DFT results

Q: What does PET-MAD-S 1.6 (machine-learned potential) give for SrNbS3 (Pm-3m)?
A: The ΔE_f is -1.56 eV atom⁻¹.

Q: What does r²SCAN give for SnCaSrGeSe₄ (No. 1)?
A: The ΔE_f is -1.25 eV atom⁻¹.

Task: estimate the PET-OMat-S (machine-learned potential) result for Cu₂SrSiS₄ (No. 112).
Answer: ΔE_f -0.76 eV atom⁻¹

Task: estimate the HSE result for TiHfCN (R3m) (remark: doubtful: it includes the strain energy of another functional's geometry).
Answer: ΔE_f -1.49 eV atom⁻¹

Q: What does HSE give for Ga₄AlNP₄ (No. 160)?
A: The ΔE_f is -0.45 eV atom⁻¹.

Q: What does GGA-PBEsol give for LiRuO3 (R-3)?
A: The ΔE_f is -1.35 eV atom⁻¹.

Task: estimate the HSE result for La3AuN3 (P4/mmm).
Answer: ΔE_f -1.19 eV atom⁻¹

Task: estimate the MS1 result for SnCuNi₂ (No. 225).
Answer: ΔE_f -0.14 eV atom⁻¹

Q: What does PET-OMat-S (machine-learned potential) give for InBN₂ (No. 164)?
A: The ΔE_f is 0.38 eV atom⁻¹.

Task: estimate the MACE-MPA-0 (machine-learned potential) result for AlVCu (No. 107).
Answer: ΔE_f -0.12 eV atom⁻¹

Q: What does r2SCAN+D3(BJ) give for BiHBrI (No. 156)?
A: The ΔE_f is -0.40 eV atom⁻¹.

Task: estimate the PET-OMat-S (machine-learned potential) result for Sn₂Os₃Nb₂ (No. 160).
Answer: ΔE_f -0.06 eV atom⁻¹

Task: estimate the MS-PBEl result for Sn₂InAu₉ (No. 123).
Answer: ΔE_f -0.07 eV atom⁻¹

Q: What does r²SCAN give for Cu5S4Te (I-4)?
A: The ΔE_f is -0.24 eV atom⁻¹.

Q: What does OFR2 give for PdZrCa₂O₆ (No. 225)?
A: The ΔE_f is -2.39 eV atom⁻¹.

Task: estimate the vdW-DF3-opt1 result for AuSbTe₂ (No. 65).
Answer: ΔE_f -0.01 eV atom⁻¹